Calculated properties

According to r2SCAN+rVV10 with HSE06 band edges, Pnma MoO3(100) on R-3m La2GeI2(0001) has a valence offset (film less substrate) of -2.70 eV and a conduction offset (film less substrate) of -0.13 eV.
At the r2SCAN+rVV10 with HSE06 band edges level, tetragonal InGaP2(112) [zincblende (110)] on a M'-GdTaO4(001) substrate (remark: 4f levels left out) shows a valence offset (film less substrate) of 3.55 eV and a conduction offset (film less substrate) of -0.27 eV.
At the r2SCAN+rVV10 with HSE06 band edges level, rhombohedral Bi2Se3(0001) on a cubic ZrO2(111) substrate shows a valence offset (film less substrate) of 1.96 eV.
At the r2SCAN+rVV10 with HSE06 band edges level, rhombohedral CuAlO2(01-12) on a chalcopyrite CuAlTe2(110) substrate shows a valence offset (film less substrate) of -1.56 eV and a conduction offset (film less substrate) of -0.18 eV.
At the r2SCAN+rVV10 with HSE06 band edges level, triclinic Ca2V2O7(100) on a monoclinic HgCdO2(11-1) substrate shows a valence offset (film less substrate) of -1.40 eV and a conduction offset (film less substrate) of 1.26 eV.
At the r2SCAN+rVV10 with HSE06 band edges level, orthorhombic GeSe(100) on an orthorhombic BaSiO3(001) substrate shows a valence offset (film less substrate) of 2.96 eV and a conduction offset (film less substrate) of -2.16 eV.
According to r2SCAN+rVV10 with HSE06 band edges, Cmc21 HfGeTe4(010) on Pnma Sb2Se3(100) has a valence offset (film less substrate) of 0.75 eV and a conduction offset (film less substrate) of 0.06 eV.
At the r2SCAN+rVV10 with HSE06 band edges level, orthorhombic MgB7(010) on a rhombohedral BaTiO3(11-20) substrate shows a valence offset (film less substrate) of 2.67 eV and a conduction offset (film less substrate) of 1.16 eV.